Simulation summary

ordered Ga0.2Al0.8P0.4Sb0.6 [#44], neutral Sb monovacancy (V_Sb) (next to 4 Al), supercell of 30 atoms | HSEsol | theoretical widest DOS gap near the Fermi level E_F 0.460 eV | theoretical highest occupied to lowest unoccupied eigenvalue gap 0.403 eV | total spin moment per cell 1 μB | largest local spin magnetic moment μ_spin 0.152 μB
Mo2Ga2C [P63/mmc], Sn substituting for Ga, 1 in 16 | PET-OMAD-S (machine-learned potential) | substitutional energy 0.23 eV